DFT results

r2SCAN+rVV10 gives B6Sb [R-3m, No. 166] an enthalpy of formation of 0.00 eV/atom.
r²SCAN gives AuGe [Pmma, No. 51] an enthalpy of formation of 0.04 eV/atom.
rev-vdW-DF2 predicts that HfSe5 [Cmcm] has an enthalpy of formation of -0.67 eV/atom.
HSE06 predicts that TaCsO3 [P21/c, No. 14] has an enthalpy of formation of -2.69 eV/atom.
r²SCAN predicts that VTc6Ge [P-6m2] has an enthalpy of formation of 0.03 eV/atom.
r²SCAN gives Tc2Sc [Fd-3m, No. 227] an enthalpy of formation of -0.29 eV/atom.
r²SCAN predicts that Mo2NbLa2TlO12 [P-1, No. 2] has an enthalpy of formation of -2.77 eV/atom.
r²SCAN gives Pd5BH4 [R-3m, No. 166] an enthalpy of formation of -0.10 eV/atom.